- amorphous InGaZnO4 generated with a cooling rate of 270 K/ps, O atom (bonded to 1 In, 1 Ga and 1 Zn; 3.63 Å from the defect) at an O vacancy holding one H (charge -1; as H on metal; the missing O was bonded to 2 In, 1 Ga and 1 Zn; nearest metals Zn at 1.8 Å, In at 1.8 Å, Ga at 1.9 Å, In at 2.7 Å and Ga at 3.3 Å): r²SCAN (remark: not checked against measurements; a learned potential made the glass; it may ionize in a larger cell; metals trap two of the electrons, and in HSE06 such forms are almost never as stable as charge +1; includes a lasting rearrangement of the glass; without the cell's charged background, about 0.2 eV higher per unit of positive charge; with the core hole its sign may differ) O 1s binding energy shift in the initial-state approximation, relative to the O mean in the pristine film 0.23 eV, defect-induced initial-state shift in the O 1s binding energy of the same atom 0.24 eV